| crystal | symmetry | system | theory | density of states within about 0.2 eV of the Fermi level [states/eV per atom] | mean in-plane stress, positive in tension [GPa] |
|---|---|---|---|---|---|
| Hf4WN4 | I4/m, No. 87 | under biaxial strain of +3.6% in the (100) plane | DFT (r2SCAN) | 0.185 | 16.02 |